tetragonal Zn3PdHf4 in P4/mmm, no. 123; r2SCAN meta-GGA; local magnetic moment on Pd 0.09 μB
tetragonal CrNiMg6O8 in P4/mmm, no. 123; r2SCAN+U; local magnetic moment on Ni 1.49 μB; local magnetic moment on Cr 3.00 μB
monoclinic V2PuPbO8 in C2/m, no. 12; r2SCAN meta-GGA; local magnetic moment on Pu 3.50 μB
hexagonal Cr5Ge3C in P63/mcm, no. 193; r2SCAN meta-GGA; local magnetic moment on Ge -0.10 μB
tetragonal CoHf4 in I4/m, no. 87; r2SCAN meta-GGA; local magnetic moment on Co 1.49 μB
orthorhombic Ni2Ti3Hf in Cmcm, no. 63; r2SCAN meta-GGA; local magnetic moment on Hf -0.12 μB; local magnetic moment on Ni -0.06 μB
BaTa2F11 in Ibam; r2SCAN meta-GGA; local magnetic moment on Ta 0.20 μB
rhombohedral Ti3NiTe6 in R-3, no. 148; r2SCAN meta-GGA; local magnetic moment on Ni -0.74 μB; local magnetic moment on Te -0.06 μB
cubic NpCdRb2O6 in Fm-3m, no. 225; r2SCAN meta-GGA; local magnetic moment on Cd 0.03 μB; local magnetic moment on Np 0.05 μB; local magnetic moment on O 0.14 μB
rhombohedral Fe9NbTa2 in R-3m, no. 166; r2SCAN meta-GGA; local magnetic moment on Ta -0.52 μB; local magnetic moment on Nb -0.76 μB
rhombohedral Np3HgCs2S8 in R3m, no. 160; r2SCAN+rVV10; local magnetic moment on Np 2.56 μB
ScHf4In5 in P4/mmm; r2SCAN meta-GGA; local magnetic moment on Sc 0.46 μB
monoclinic RuMnAs6 in C2/m, no. 12; r2SCAN meta-GGA; local magnetic moment on Mn 3.22 μB; local magnetic moment on Ru -0.08 μB
CsK2MnCl6 in P21/c; r2SCAN+U+rVV10; local magnetic moment on Mn 3.79 μB
orthorhombic CeSrO2Br in Cmc21, no. 36; r2SCAN+U; local magnetic moment on Ce 0.91 μB
trigonal Ti3SeBr7 in P3, no. 143; r2SCAN+U+rVV10; local magnetic moment on Ti 0.88 μB; local magnetic moment on Se -0.03 μB